Calculated properties

At the r²SCAN level, P substituting for C (site 1 of 2) in Nb4AlC3 [P63/mmc] (4.17% P) shows a lattice constant a of 3.160 Å, a lattice constant c of 24.33 Å, a mean distance from the doped site to its 6 nearest neighbours of 2.410 Å and a change in volume per atom of 1.361 %.
At the PET-OMat-S (machine-learned potential) level, Nb4Ru4C3N [I4mm] (remark: doubtful: the cell and its end members may not have kept one structure) shows an energy of mixing from NbRuN and NbRuC in the P4/nmm structure of 7.972 meV/atom.
At the HSE06 level, the (110) face of La4PdAg3 [P4/mmm] (10.6 Å film) (remark: doubtful) shows a density of states within about 0.2 eV of the Fermi level of 0.733 states/eV per atom.
At the optB88-vdW level, Bi substituting for Pt in A15 Mo3Pt [Pm-3n] (1 in 8) (remark: doubtful: it includes the strain energy of another functional's geometry) shows a substitution energy of 3.05 eV.
At the PBEsol level, substitutional Cl on the Se site (next to 3 Cu and 1 Si) in Cu2SiSe3 [Imm2] (1 in 15) shows a density of states within about 0.4 eV of the Fermi level of 0.124 states/eV per atom.
At the r²SCAN+rVV10 level, HfNiSi2 [P4/nmm] shows a volume of 14.6 Å³/atom.
At the HSE06 level, NpS [Fm-3m] shows a density of states within about 0.4 eV of the Fermi level of 0.896 states/eV per atom, a spin polarisation near the Fermi level of 47.97 % and a largest spin moment on one atom of 3.304 μB. In the lab, it shows an ordered moment of 0.9 μB (for Np, 4.2 K).
At the r²SCAN level, substitutional Au on the Ni site in LaNiCuGa [R3m] (1 in 8) shows a lattice constant a of 4.247 Å, a lattice constant c of 14.77 Å, a mean distance from the doped site to its 7 nearest neighbours of 2.734 Å and a change in volume per atom of 1.692 %.
At the BEEF-vdW level, the (11-20) surface of RbCaCl3 [R3c] (15.1 Å film) (remark: doubtful: it includes the strain energy of another functional's geometry) shows a surface energy of 0.32 J/m2.
According to PBEsol, Ba3SrPt3 [R-3] has an elastic constant C33 of 62.87 GPa, an elastic constant C44 of 14.15 GPa, a Poisson's ratio (Hill average) of 0.318, a longitudinal speed of sound in a polycrystal of 2.627 km/s, a transverse speed of sound in a polycrystal of 1.359 km/s and an elastic Debye temperature of 142.1 K.
At the PBEsol level, CuMoO4-III [P-1] (remark: not the ground state; doubtful: the moment doesn't fit the electron count, so bands are partly filled on this k-mesh) shows a density of states within about 0.4 eV of the Fermi level of 0.230 states/eV per atom, a spin polarisation near the Fermi level of -15.04 % and a largest spin moment on one atom of 0.535 μB.
According to r²SCAN, the (100) face of Hf4Se [I-42d] (16.5 Å film) has a surface energy of 1.65 J/m2.